According to PBEsol, PbGa$_2$ [I4/mmm] (remark: without LO-TO splitting) has a top zone-centre optical mode of 117 cm-1.
According to MACE-MPA-0 (machine-learned potential), AuCuTe [Cmcm] (remark: without LO-TO splitting) has a top zone-centre optical mode of 197 cm-1.
At the HSEsol level, Sc$_2$InTe [R$\bar{3}$m] (remark: without LO-TO splitting) shows a top zone-centre optical mode of 249 cm-1.
At the PET-MAD-S 1.6 (machine-learned potential) level, ordered SnZnSe$_{0.5}$Te$_{1.5}$ [Cm] (remark: without LO-TO splitting) shows a top zone-centre optical mode of 183 cm-1.
At the PET-OMat-S (machine-learned potential) level, Mn$_2$Ga$_2$Si [P$\bar{3}$m1] (remark: without LO-TO splitting) shows a top zone-centre optical mode of 357 cm-1.
According to PBEsol, ordered Sc$_{0.5}$Ga$_{0.25}$Al$_{0.25}$N [I$\bar{4}$] (+1.5% strain applied along the [110] axis) (remark: without LO-TO splitting) has a top zone-centre optical mode of 635 cm-1.
According to rVV10, C$_6$H$_6$N$_2$O$_2$Te [P$\bar{1}$] (at p = 0.5 GPa) (remark: without LO-TO splitting) has a top zone-centre optical mode of 3331 cm-1.
At the r2SCAN level, PdPt$_2$Al [P4/mmm] (remark: without LO-TO splitting) shows a top zone-centre optical mode of 233 cm-1.
According to PET-OMAD-S (machine-learned potential), Ta$_7$Zn$_6$ [R$\bar{3}$m] (remark: without LO-TO splitting) has a top zone-centre optical mode of 303 cm-1.
According to SevenNet-l3i5 (machine-learned potential), strontium superoxide [C2/c] (remark: without LO-TO splitting) has a top zone-centre optical mode of 1126 cm-1.
At the PBEsol level, Ti$_2$Au$_2$AlTl [P$\bar{4}$m2] (remark: without LO-TO splitting) shows a top zone-centre optical mode of 291 cm-1.
At the PET-MAD-S 1.6+D3(BJ) (machine-learned potential) level, CdSb$_2$S$_4$ [R$\bar{3}$m] (remark: without LO-TO splitting) shows a top zone-centre optical mode of 284 cm-1.